Calculated properties

crystal & space group & system & theory & result \\
\hline
La$_{2}$NiPd & #123 & - & PBEsol & D(E) averaged from about 0.2 eV below to about 0.2 eV above E$_{F}$ 0.957 states/eV per atom; directionally averaged bare plasma frequency 5.190 eV; bare in-plane plasma frequency ω$_{p}$,ab 5.317 eV; free-carrier plasma energy in the c direction 4.925 eV; ρ × λ (directional average) 9.256 10⁻¹⁶ Ω m²; resistivity–mean free path product in the basal plane 8.699 10⁻¹⁶ Ω m² \\
AlSbO$_{4}$ & #13 & - & HSE06 & formation enthalpy -2.13 eV atom⁻¹ \\
FeAl$_{2}$ & #69 & - & HSE06 & D(E) averaged from about 0.4 eV below to about 0.4 eV above E$_{F}$ 0.232 states/eV per atom; maximum local spin moment 2.566 μ_B \\
NbPdPt & #107 & - & r2SCAN+rVV10 & volume per atom 15.9 A^3/atom \\
Rb$_{4}$MgP$_{2}$ & #166 & - & LDA & volume per atom 37.6 A^3/atom \\
La$_{8}$AgAuAl$_{2}$ & #139 & +1.5% shear strain between [100] and [001] & HSE06 & theoretical VBM–CBM gap 0.00 eV \\
Sr$_{2}$CuO$_{2}$I & #166 & - & revTPSS & theoretical VBM–CBM gap 2.52 eV \\
GeSn$_{8}$C & #160 & - & HSE06 & D(E) averaged from about 0.2 eV below to about 0.2 eV above E$_{F}$ 0.148 states/eV per atom \\